According to DFT-HSE06, titanium vanadium molybdenum nitride (TiVMo2N4) [P2/m] has a volume of 9.3 Å³/atom.
At the DFT (LDA) level, a neutral vacant Se site (3-fold site) in a sheet of YHSe2 (32-atom cell) (remark: doubtful) shows a conduction band minimum below the vacuum level of 4.42 eV.
According to DFT-HSE06, intermetallic InSnBi [I4mm] (remark: doubtful: it includes the strain energy of another functional's geometry) has a heat of formation of 0.11 eV per atom.
At the PET-MAD-S 1.6 (machine-learned potential) level, intermetallic Sr2La2MgIn3 [R3m] shows an arithmetic mean of the Voigt and Reuss shear moduli of 19.03 GPa, an E_VRH of 48.73 GPa, a highest zone-center phonon frequency of the computed cell of 174.0 cm⁻¹, a mixing energy relative to La4MgIn3 and Sr4MgIn3 in the R-3m structure of 2.455 meV/atom, an isotropic Poisson ratio (VRH) of 0.280 and a longitudinal acoustic velocity (polycrystalline average) of 3.422 km s⁻¹.